formula, space group, case, method, remark, result, experiment
Ti4CrMn6Fe, P-3m1, -, r2SCAN meta-GGA, -, site magnetic moment (max.) 2.73 Bohr magnetons; μ_0M 0.72 T; absolute DOS spin polarization at E_F 5 %, -
orthorhombic Al7Pt4Y3, "Immm, no. 71", -, DFT (PBE), -, mean atomic volume 18.6 Å3/atom, -
orthorhombic NaKSe, "Pnma, no. 62", -, HSE06 hybrid DFT, -, calculated smallest direct gap 3.11 eV, -
rhombohedral CoNi3TlO8, "R-3m, no. 166", -, HSE06 hybrid DFT, -, calculated VBM–CBM gap 2.10 eV, -
Zr3V3Si2B, P-62m, -, r2SCAN meta-GGA, -, mean atomic volume 15.7 Å3/atom, -
wolframite-type iron(II) molybdate, -, -, r2SCAN meta-GGA, -, crystallographic density D_x 5.58 g/cm³; energy relative to the most stable decomposition products 20 meV/atom; cohesive energy E_c 5.52 eV/atom; D(E_F) 0.33 per eV per atom, "FeMoO4 (β (MnMoO4 type, monoclinic), C2/m): density 4.368 g/cm³ (X-ray density)"
elpasolite Cs2NaScBr6, Fm-3m, -, DD-r²SCANH with spin-orbit coupling, -, calculated VBM–CBM gap 5.99 eV, -
monoclinic Lu3BaKO6, "C2, no. 5", -, HSE06 hybrid DFT, -, calculated VBM–CBM gap 5.30 eV, -
hexagonal Au2Sr, "P6/mmm, no. 191", -, r2SCAN meta-GGA, -, crystallographic density D_x 10.47 g/cm³; cohesive energy E_c 3.67 eV/atom; D(E_F) 0.29 per eV per atom, -
hexagonal Be3Ni2V, "P6/mmm, no. 191", -, r2SCAN meta-GGA, -, crystallographic density D_x 5.53 g/cm³; energy relative to the most stable decomposition products 102 meV/atom; cohesive energy E_c 4.50 eV/atom; D(E_F) 0.37 per eV per atom, -
cubic Fe5Ti4Sb4, "P-43m, no. 215", -, r2SCAN meta-GGA, -, calculated VBM–CBM gap 0.00 eV, -
tetragonal Al2MoNbTi4, "I4/mmm, no. 139", -, r2SCAN meta-GGA, -, energy relative to the most stable decomposition products 39 meV/atom, -
triclinic NaGe2MoO6, "P-1, no. 2", -, r2SCAN meta-GGA, -, crystallographic density D_x 5.06 g/cm³; energy relative to the most stable decomposition products 56 meV/atom; cohesive energy E_c 5.02 eV/atom, -
hexagonal NbOsRb2O6, "P63mc, no. 186", element: Os, PBEsol+U+V (U and V by linear response), -, maximum local magnetic moment (PBEsol+U+V) 1.25 Bohr magnetons, -
cubic PtZrSb, "F-43m, no. 216", -, DFT (PBE), -, magnetic moment per atom 0.00 μB/atom, -
rhombohedral InLi3F6, "R3, no. 146", -, DFT (PBE), -, formation enthalpy -2.76 eV/atom, -
Rb2Mn3S4, Ibam, -, DFT (PBE), -, formation enthalpy -0.77 eV/atom, -
monoclinic Ca5O8Cl2, "C2, no. 5", -, an optimally tuned hybrid, -, calculated VBM–CBM gap 7.44 eV, -
rhombohedral RhFeNa2O4, "R-3m, no. 166", -, r²SCAN+U, the magnetic order is undecided, site magnetic moment (max.) 4.04 Bohr magnetons; μ_0M 0.68 T; energy change from FM to the most stable non-FM ordering 0.0 meV per magnetic atom, -
triclinic Nb9O18I10, "P-1, no. 2", -, r²SCAN+rVV10, -, mean atomic volume 24.3 Å3/atom, -
Sr2ScOsO6, P4/mmm, -, r2SCAN meta-GGA, -, crystallographic density D_x 6.54 g/cm³; cohesive energy E_c 5.95 eV/atom, -
monoclinic Ir2Ag3LiO6, "C2/m, no. 12", -, DFT (PBE), -, formation enthalpy -0.67 eV/atom, -
hexagonal LiNa2As, "P63/mmc, no. 194", -, DFT (PBE), -, calculated VBM–CBM gap 0.43 eV, -
SrAg2Br4, C2/m, -, HSEsol, -, magnetic moment per atom 0.00 μB/atom, -